DFT results

Calculations on the (101) surface of tetragonal Al<sub>2</sub>WO<sub>6</sub> (P4<sub>2</sub>/mnm, No. 136) (O-terminated, with Al, O, O and W beneath) with r²SCAN yield an O surface-atom displacement along the outward normal, referenced to the slab center of 0.03 Å. With r²SCAN, we obtain for the (110) surface of B2 ZrCo (Pm-3m, No. 221) (ZrCo-terminated, with ZrCo beneath) a Zr surface-atom displacement along the outward normal, referenced to the slab center of 0.05 Å and a Co surface-atom displacement along the outward normal, referenced to the slab center of -0.26 Å. Calculations on the (11-22) surface of beta-quartz SiO<sub>2</sub> (O-terminated, with Si beneath) with r²SCAN yield an O surface-atom displacement along the outward normal, referenced to the slab center of -0.28 Å. With r2SCAN+rVV10, we obtain for the (010) surface of triclinic C<sub>7</sub>H<sub>5</sub>LaO<sub>7</sub>S (P-1, No. 2) (O-terminated, with 2 H beneath) an O surface-atom displacement along the outward normal, referenced to the slab center of -0.20 Å. Calculations on the (10-11) surface of rhombohedral Cr<sub>2</sub>(CN<sub>2</sub>)<sub>3</sub> (R-3c, No. 167) (N-terminated, with CN beneath) with r²SCAN yield a N surface-atom displacement along the outward normal, referenced to the slab center of -0.12 Å. Calculations on the (10-11) surface of Ba2Mg17 (R-3m) (ending in half a plane of Mg over BaMg2) with r²SCAN yield a Mg surface-atom displacement along the outward normal, referenced to the slab center of -0.19 Å. Calculations on the (010) surface of orthorhombic Ca<sub>2</sub>BiO<sub>2</sub>(AsO<sub>4</sub>) (Cmc2<sub>1</sub>, No. 36) (terminated by 2 O, with OAs beneath) with r²SCAN yield an O surface-atom displacement along the outward normal, referenced to the slab center of -0.26 Å. With r²SCAN, we obtain for the (110) surface of monoclinic PdSeO<sub>4</sub> (C2/c, No. 15) (terminated by a half-occupied layer of Pd, with 2 O beneath) a Pd surface-atom displacement along the outward normal, referenced to the slab center of -1.30 Å. With r²SCAN, we obtain for the (101) surface of Hf2N2S (Immm) (ending in Hf over N) a Hf surface-atom displacement along the outward normal, referenced to the slab center of -0.22 Å. Calculations on the (10-11) surface of rhombohedral ordered Hf<sub>0.5</sub>Ti<sub>0.5</sub>N (R-3m, No. 166) (terminated by a half-occupied layer of Ti, with N beneath) with r²SCAN yield a Ti surface-atom displacement along the outward normal, referenced to the slab center of -0.33 Å. With r2SCAN+rVV10, we obtain for the (101) surface of tetragonal Rb<sub>2</sub>TeI<sub>6</sub> (P4/mnc, No. 128) (I-terminated, with RbI beneath) an I surface-atom displacement along the outward normal, referenced to the slab center of -0.06 Å. Calculations on the (001) surface of monoclinic CuCrP<sub>2</sub>Se<sub>6</sub> (C2, No. 5) (terminated by 3 Se, with P beneath) with r2SCAN+rVV10 yield a Se surface-atom displacement along the outward normal, referenced to the slab center of 0.00 Å. Calculations on the (01-18) surface of rhombohedral MnNi<sub>4</sub>Ga<sub>3</sub> (R-3m, No. 166) (MnNi<sub>4</sub>Ga<sub>3</sub>-terminated, with MnNi<sub>4</sub>Ga<sub>3</sub> beneath) with r²SCAN yield a Ga surface-atom displacement along the outward normal, referenced to the slab center of 0.14 Å, a Ni surface-atom displacement along the outward normal, referenced to the slab center of -0.14 Å and a Mn surface-atom displacement along the outward normal, referenced to the slab center of 0.12 Å. Calculations on the (101) surface of Mn7Pd9 (I4/mmm) (ending in half a plane of Mn2Pd2 over 2 Pd) with r²SCAN yield a Pd surface-atom displacement along the outward normal, referenced to the slab center of -0.19 Å and a Mn surface-atom displacement along the outward normal, referenced to the slab center of -0.14 Å. With r²SCAN, we obtain for the (10-1) surface of monoclinic Mo<sub>2</sub>S<sub>3</sub> (P2<sub>1</sub>/m, No. 11) (S-terminated, with S and MoS beneath) a S surface-atom displacement along the outward normal, referenced to the slab center of -0.05 Å. With r2SCAN+rVV10, we obtain for the (331) surface of vacancy-ordered double perovskite Cs<sub>2</sub>TeBr<sub>6</sub> (terminated by 2 Br (out of CsBr<sub>3</sub>), with CsBr (out of CsBr<sub>3</sub>) and Te beneath) a Br surface-atom displacement along the outward normal, referenced to the slab center of -0.03 Å. Calculations on the (0001) surface of huangite (CaAl<sub>6</sub>(SO<sub>4</sub>)<sub>4</sub>(OH)<sub>12</sub>) (terminated by O (out of 4 O), with S, 3 O (out of 4 O) and 3 H beneath) with r2SCAN+rVV10 yield an O surface-atom displacement along the outward normal, referenced to the slab center of -0.02 Å. Calculations on the (101) surface of Zr3Al2 (P42/mnm) (ending in Al over Zr) with r²SCAN yield an Al surface-atom displacement along the outward normal, referenced to the slab center of 0.04 Å. Calculations on the (010) surface of orthorhombic TiTaN (Pnma, No. 62) (TiTaN-terminated, with TiTaN beneath) with r²SCAN yield a Ti surface-atom displacement along the outward normal, referenced to the slab center of -0.15 Å, a Ta surface-atom displacement along the outward normal, referenced to the slab center of -0.01 Å and a N surface-atom displacement along the outward normal, referenced to the slab center of 0.10 Å. With r2SCAN+rVV10, we obtain for the (10-12) surface of cinnabar-type HgTe (Te-terminated, with Hg<sub>3</sub>Te beneath) a Te surface-atom displacement along the outward normal, referenced to the slab center of 0.66 Å. With r²SCAN, we obtain for the (001) surface of tetragonal SrHfPt (P4/nmm, No. 129) (Sr-terminated, with Pt beneath) a Sr surface-atom displacement along the outward normal, referenced to the slab center of 0.00 Å. Calculations on the (010) surface of CrB-type YCo (Y-terminated, with Co beneath) with r²SCAN yield an Y surface-atom displacement along the outward normal, referenced to the slab center of 0.01 Å. With r²SCAN, we obtain for the (10-1) surface of monoclinic Sr<sub>2</sub>CaTeO<sub>6</sub> (P2<sub>1</sub>/c, No. 14) (O-terminated, with O beneath) an O surface-atom displacement along the outward normal, referenced to the slab center of -0.29 Å. With r²SCAN, we obtain for the (010) surface of kyanite-type Al<sub>2</sub>GeO<sub>5</sub> (P-1, No. 2) (Al<sub>2</sub>O<sub>4</sub>-terminated, with AlGe<sub>2</sub>O<sub>4</sub> beneath) an O surface-atom displacement along the outward normal, referenced to the slab center of 0.00 Å and an Al surface-atom displacement along the outward normal, referenced to the slab center of -0.35 Å.